ordered Na$_{0.5}$Li$_{0.5}$BC (P$\bar{6}$m2), superlattice with 2/2 periodicity; r2SCAN meta-GGA; hole mass (harmonic mean over directions): 0.554 m_e
ordered Ba$_{0.5}$Ca$_{0.5}$O$_{2}$ (Cmmm), superlattice with 1/1 periodicity; r2SCAN meta-GGA (remark: doubtful: two programs disagree under PBEsol); hole mass (harmonic mean over directions): 2.463 m_e